Simulation summary

compound; space group; case; functional; lowest optical phonon at the zone centre (negative if imaginary) [cm⁻¹]
Cd₄SeTe₃; Cmmm, no. 65; -; PET-MAD-S 1.6 (machine-learned potential); 12.21
TaZrSi; I4/mmm, no. 139; sheared by +1.5% between the [001] and [100] axes; PET-MAD-S 1.6 (machine-learned potential); 132.2